Simulation summary

[r2SCAN+rVV10] (010) surface of antipolar orthorhombic (Pbca) ZrO2, long axis a, with water at a chemical potential of -1.0 eV from a free molecule's energy at 0 K, lowest termination found (remark: this method missed its lab check): surface energy = 1.17 J/m²
[r2SCAN+rVV10] (010) surface of polar orthorhombic (Pmn21) HfO2, with water at a chemical potential of -1.0 eV from a free molecule's energy at 0 K, lowest termination found (remark: not checked against measurements): surface energy = 1.28 J/m², water coverage = 0 H2O per nm²